Simulation summary

- GaN (gallium nitride), pair made of a vacant N site and Ga-site Be, charge 0, C3v symmetry: RPBE at r2SCAN's lattice interatomic distance d_Be–N from the defect Be, averaged over 3 adjacent N atoms 1.696 angstrom